Simulation summary

compound, space group, case, functional, remark, result
4H-SiC, -, "B substituting for Si paired with B substituting for Si, 4H polytype, charge -1, spin 1/2, on the hexagonal site of Si and the hexagonal site of Si, about C1 symmetry, nucleus: C with 1 B at 1.67 Å and 2 Si at 1.87 Å, with the most spin", r²SCAN on HSE06 geometries, -, Voronoi atomic spin population ρ 0.586 electrons
Si, -, "Ge–vacancy pair, charge -1, spin 3/2, about C3v symmetry, nucleus: Si with 4 Si at 2.36 to 2.37 Å, 3.94 Å from the atom with the most spin, mean of 6 alike", r²SCAN on HSE06 geometries, the ground state is unsure, Voronoi atomic spin population ρ 0.034 electrons
quartz (SiO2), P3221, "O interstitial, charge -1, spin 1/2, about C1 symmetry, nucleus: O with 2 Si at 1.69 to 1.80 Å, part of the defect, 1.98 Å from the atom with the most spin", r²SCAN on HSE06 geometries, -, Voronoi atomic spin population ρ 0.464 electrons
monoclinic HfO2, P21/c, "Cr on Hf's site, charge 0, spin 1, about C1 symmetry, nucleus: Hf with 7 O at 2.03 to 2.24 Å, 3.09 Å from the atom with the most spin", DFT-HSE06, -, Voronoi atomic spin population ρ 0.004 electrons; atomic s spin population ρ_s (PAW sphere) 0.001 electrons; PAW-sphere p spin population of the atom 0.001 electrons; d-projected spin magnetization within the atom's PAW sphere 0.003 electrons